Calculated properties

Compound & Space group & Theory & Remark & Formation energy [eV per atom] \\
\hline
Ba₂CoIr₃As₄ & C222 & PET-OMat-S (machine-learned potential) & - & -0.62 \\
KCdAs & P4/nmm & SevenNet-0 (machine-learned potential) & - & -0.45 \\
MgP₂O₆ & C2/m & optB88-vdW & - & -2.37 \\
Pb₄CdS₄Se & R3m & hybrid DFT (HSE06) & - & -0.58 \\
PtGe₂ & Pnnm & DFT-PBEsol & - & -0.38 \\
Mg3STe2 & Imm2 & r²SCAN+D3(BJ)+SOC & - & -1.23 \\
Hf2ZrSe5S & Cm & DFT (r2SCAN) & - & -1.53 \\
LiSiNO & Pmmn & hybrid DFT (HSE06) & doubtful: it includes the strain energy of another functional's geometry & -1.71 \\